Computed values

At the r²SCAN+rVV10 level, a surface Ir atom (bonded to 9 Ir, and to Cl of the adsorbate; 0.1 Å above the adsorbate-free surface's top heavy atom; one of 2 alike) beside intact adsorbed WCl5 on Ir(111) (clean surface) (adsorbed at an areal density of 0.98/nm²) shows a smallest bond length d(Ir–Ir) of 2.68 Å, a longest Ir-Ir bond distance of 2.77 Å and a substrate–adsorbate bond distance d(Ir–Cl) of 2.40 Å.